First-principles data

reaction Co(Cp)* + H* → Co* + CpH* on Co/Si-terminated CoSi(100) / rev-vdW-DF2 (remark: the saddle is only one stage's, and another may be higher; DFT didn't follow the whole path) / Co-C distance in the transition state (breaking bond) 2.90 Å / C-H distance in the transition state (forming bond) 1.11 Å / magnitude of the transition state's imaginary frequency (rigid slab) 84 cm-1 / net Bader charge on the adsorbate in the transition state -0.88 e / zero-point correction to the forward barrier 0.04 eV
Co(CH$_{2}$CHCH$_{2}$)* → Co* + CH$_{2}$CHCH$_{2}$* on the Si-terminated (111) surface of CoSi$_{2}$ / rev-vdW-DF2 / Co-C distance in the transition state (breaking bond) 2.85 Å / magnitude of the transition state's imaginary frequency (rigid slab) 46 cm-1 / net Bader charge on the adsorbate in the transition state -0.66 e / zero-point correction to the forward barrier -0.04 eV
the reaction Co(CH3CH(CH2)CH3)Cl* → CoCl* + CH3CH(CH2)CH3* on Al/Co-terminated CoAl(110) / rev-vdW-DF2 / Co-C distance in the transition state (breaking bond) 2.41 Å / magnitude of the transition state's imaginary frequency (rigid slab) 87 cm-1 / net Bader charge on the adsorbate in the transition state -0.77 e / zero-point correction to the forward barrier -0.01 eV